First-principles data

crystal; symmetry; measured; functional; result
tetragonal Y2Ti2Ge2N; I4/mmm; -; r2SCAN meta-GGA; "largest local moment 0.51 μB; magnetization 0.12 T; Fermi-level spin polarization magnitude 1 %; magnetic energy difference ΔE = E_other − E_FM (lowest-energy other order) 23.3 meV per magnetic atom"
trigonal Ti9GeS16; P-3m1; -; r2SCAN meta-GGA; bulk modulus 66 GPa
ScZr2V3N3; Pmmn; -; r2SCAN meta-GGA; "crystal density 6.17 g cm⁻³; formation energy ΔE_cp relative to the most competing phases 15 meV atom⁻¹; cohesive energy per atom 6.24 eV/atom; D(E_F) 0.36 per eV per atom"
MAX-phase Nb2GeC; -; band gap = 0 eV (a metal, no gap); r²SCAN+rVV10; calculated band gap E_g 0.00 eV